Simulation summary

Crystal	Symmetry	System	Method	Remark	Result
hexagonal lanthana	P-3m1, trigonal	N dopant on an O site (NO), charge +4, at a 4-fold site of O, C1 but nearly Cs symmetry, atom: the defect's N, with 2 O and 4 La as neighbours	r2SCAN	-	largest principal self-force constant with all other atoms frozen 38.1 eV/Å²; on-site IFC (intermediate axis, other atoms fixed) 25.4 eV/Å²; smallest eigenvalue of the on-site force-constant matrix with all other atoms held fixed 2.73 eV/Å²
outward oxygen transport at the (111)-oriented palladium surface	-	5.0 O/nm² adlayer (3/cell), weakest-bound atom, 2.15–4.3 Å deep → subsurface ≤ 2.15 Å deep, most stable site of each range, rest on the surface	BEEF-vdW on rescaled rev-vdW-DF2 geometries	not checked against measurements	overall activation energy (no ZPE) 0.85 eV
amorphous In-Ga-Zn-O (In:Ga:Zn = 3:2:1)	-	Ga atom (neighbours O at 1.80, 1.82, 1.88 and 1.95 Å; nearest metal In at 2.98 Å; 2.46 Å from the defect) at interstitial H (charge +1; as a hydroxyl; nearest metals Ga at 2.5 Å, In at 2.6 Å, In at 2.7 Å, In at 2.8 Å and In at 2.8 Å)	r2SCAN	such values missed their lab check; a learned potential made the glass; the sign means little, as η is near 1	⁷¹Ga QCC (C_Q) 23.8 MHz; quadrupolar asymmetry parameter ηQ 0.94
bare AlN(10-10)	-	ordered monolayer of the amine C12H27N (R-NH2 → RNH2*, R = dodecyl), 2.59 molecules per nm², 2 per cell	rev-vdW-DF2	this kind of calculation missed its lab check; such tilts were far too large; protons moved, so the layer isn't quite the equation's product	average cant angle of the tails, measured from the surface normal 63 °
T-phase (P42/nmc) ZrO2 (112) film with 8 layers of metal ions and vacuum on both sides	-	indexed with a = 3.6 Å, b = 3.6 Å, c = 5.2 Å, 1 × (O → NH) per 37 Å² on each surface	r²SCAN+rVV10	not checked against measurements	average bond length of nitrogen bonded to 4 cations within the film 2.14 Å; mean Bader partial charge of 4-fold cation-coordinated N in the film interior -1.64 e
thermal ALD of CoSi2 on Si-terminated CoSi2(111) from CoCp(CO)2, then SiH3Cl	-	doses: 10 Pa for 2 s then 100 Pa for 10 s, with 5 s purges	a mean-field microkinetic model on optB88-vdW//rev-vdW-DF2 (worse than guessing on published processes)	this model missed its lab check; growth from the precursor alone may be false; the model has no sink for the precursor's carbon, so any that stays limits growth; some by-products' volatility is assumed; no growth of CoSi2, with solid C favoured; that may be false, as this functional puts deposition too far uphill; a gap in growth may be false, as a full layer can jam in the model	net GPC (Co, 400 °C) 0.043 atoms/nm²; net GPC (Si, 400 °C) 0.086 atoms/nm²
an extra Zn atom in amorphous Na2Si2O5	-	charge 0, mean over cells' lowest sites	HSE06 on r²SCAN geometries	not checked against measurements; a learned potential made the glass	E_sol (ref. free Zn atom) 0.38 eV
amorphous In-Ga-Zn-O (In:Ga:Zn = 5:1:6)	-	O atom (bonded to 1 In, 1 Ga and 1 Zn at 1.82 to 2.16 Å), defect-free, melt-quenched sample 6	r²SCAN with semicore states	such values missed their lab check; a learned potential made the glass	¹⁷O quadrupolar coupling constant C_Q 3.10 MHz
HfF4(100) slab with one more HfF4 unit	-	reaction Hf(CO)* + CO(g) → Hf(CO)2* at the added Hf atom (originally bonded to 6 F), 1.52 nm² surface cell	HSE06-D3(BJ)//r²SCAN+rVV10	not checked against measurements	ligand uptake energy (negative = exothermic) -0.31 eV
β-Si3N4(0001) with 6.0 NH2 and 6.0 NH per nm²	-	reaction N-GaMe2* + NH3 + NH3 → N-GaMe(NH2)* + CH4 + NH3 (co-reactant's ligand exchange; following N-H* + GaMe3 → N-GaMe2* + CH4; the grafted Ga is bonded to one N and one NH2 of the surface), 1.50 nm² cell	HSE06-D3(BJ)//r²SCAN+rVV10	other bonds change too	calculated thin-slab Eg including surface states after reaction and desorption of any gaseous byproduct 4.06 eV; highest occupied level of the slab relative to the vacuum level after the reaction and removal of any gaseous product -4.92 eV; lowest unoccupied orbital energy of the slab on the vacuum scale after the step, once any gaseous product has left -0.86 eV
α-Al2O3	R-3c	Zn on Al's site next to a vacancy of O, in its lowest form at each charge	DD-r²SCAN	not checked against measurements	minimum principal component of the elastic dipole tensor, charge state +1, Fermi level at the valence band maximum (positive for expansion) 3.9 eV; intermediate principal double-force moment of the defect (elastic dipole, positive = expansive), charge +1, Fermi level at the top of the valence band 9.7 eV; largest principal elastic dipole component, q = +1, Fermi level referenced to and set at the VBM (positive sign for lattice dilation) 14.8 eV
uncovered W(100) substrate	-	one impact of a neutral 25 eV He atom, 0° off-normal, 0 K slab, initial line of flight 1.86 and 1.99 Å from two W atoms of the top layer, depth z positive into the slab from the outermost host atom	r²SCAN molecular dynamics	one trajectory, not a mean	total kinetic energy of the slab atoms after 0.4 fs 0.00 eV; total kinetic energy of the slab atoms after 2.3 fs 0.00 eV; total kinetic energy of the slab atoms after 4.1 fs 0.00 eV; total kinetic energy of the slab atoms after 6 fs 0.00 eV; total kinetic energy of the slab atoms after 8 fs 0.00 eV; total kinetic energy of the slab atoms after 10 fs 0.01 eV
CH3CH2I* → C2H5* + I* on Mo(110) already carrying 1.8 × 10¹⁴ CH2CHCHCH2/cm²	-	surface cell area 1.12 nm²	harmonic transition-state theory on RPBE//rev-vdW-DF2	the layer has a lower arrangement that the search missed; the saddle is mainly another motion than the bond's breaking; further bonds break past the saddle	log10 of the forward rate constant in s⁻¹ at 200 °C 10.7; log10 of the forward rate constant in s⁻¹ at 300 °C 11.1; log10 of the forward rate constant in s⁻¹ at 400 °C 11.3; 300 °C reverse rate constant per site at unit coverages, log10(k/s⁻¹) -2.7
IGZO (InGaZnO4)	P2/m, monoclinic	Co dopant on a Ga site (CoGa), Ga and Zn ordered in rows, charge -1, spin 3/2, about Cs symmetry, nucleus: O with 1 Ga at 1.85 Å, 2 Zn at 1.96 Å and 1 Co at 2.26 Å, 2.26 Å from the atom with the most spin	HSE06	-	isotropic hyperfine parameter a for ¹⁷O -8.77 MHz; electron–nuclear dipolar coupling constant T for ¹⁷O (A∥ = A_iso + 2T) -2.56 MHz; ¹⁷O quadrupole coupling constant 3.54 MHz; electric field gradient asymmetry parameter 0.71; spin density integrated over the atom's Voronoi cell 0.030 electrons; s contribution to the site's PAW-sphere spin magnetisation 0.003 electrons
amorphous GeSe2	-	reaction Se-Se + CH3OH → Se-OCH3 + H-Se of one molecule with one Se-Se bond, at one 2.35 Å bond picked as typical, with the attacked Se bonded to 1 Se and 1 Ge, and the leaving Se to 1 Se and 1 Ge at an angle of 97° to the bond	r²SCAN+rVV10	barely checked against measurements; a learned potential made the glass; probably about 0.2 eV too low, to judge by coupled cluster on molecules; includes a lasting rearrangement of the glass	reaction barrier measured from the free molecule and the empty glass 2.08 eV
amorphous oxide of In and Zn in the atomic ratio 5:1	-	Zn atom (bonded to 4 O at 1.92 to 2.08 Å), defect-free, melt-quenched sample 7	r²SCAN with semicore states	such values missed their lab check; a learned potential made the glass; the sign means little, as η is near 1	⁶⁷Zn C_Q 30.5 MHz